Calculated properties

Zr4Cu3 [I4/mmm] / DFT (r2SCAN) / elongation of the equilibrium shape: 1 / flatness of the equilibrium shape: 1.08 / share of the equilibrium shape on its main form of face: 40 % / mean surface energy of the equilibrium shape: 1.799 J/m² / formation energy of a 5 nm particle: 0.137 eV per atom / sphericity of the equilibrium shape: 0.96
Cs3Mn2Br7 [I4/mmm] / r²SCAN+rVV10 / elongation of the equilibrium shape: 1 / flatness of the equilibrium shape: 1.83 / share of the equilibrium shape on its main form of face: 48 % / mean surface energy of the equilibrium shape: 0.20 J/m² / formation energy of a 5 nm particle: -1.619 eV per atom / sphericity of the equilibrium shape: 0.838